Calculations on AlFeMnW (110) in F-43m (4.1 Å slab) with r2SCAN yield a calculated band gap of 0.00 eV.

Calculations on ZnRu2Cr in P4/mmm with PBEsol yield a calculated band gap of 0.00 eV.

With AM05, we obtain for YRh2As2 in P4/nmm a calculated band gap of 0.00 eV.

Calculations on NiRhRu4 (11-20) in P3m1 (6.7 Å slab) with HISS yield a calculated band gap of 0.00 eV.

Calculations on H2AlCl5 in P1 with r²SCAN+D3(BJ) yield a calculated band gap of 5.91 eV.

Calculations on D019 InTi3 (10-10) (15.2 Å slab) with LDA yield a calculated band gap of 0.00 eV.

Calculations on Al3Co4Ta (100) in I4/mmm (10.2 Å slab) with HSE12 yield a calculated band gap of 0.00 eV.

Calculations on AlNiP (110) in F-43m (11.5 Å slab) with PBEsol+DMFT yield a calculated band gap of 0.00 eV.